DFT results

crystal & symmetry & system & functional & surface energy [J m-2] \\
\hline
VO$_2$(B) & - & (1 0 0)-oriented surface, O-terminated, with V and 2 O beneath & r2SCAN & 0.82 \\
Zn$_2$TeSe(1 0 2) surface & I-42d & Zn-terminated, with Zn$_2$Te$_2$Se$_2$ beneath & r2SCAN+rVV10 & 0.49 \\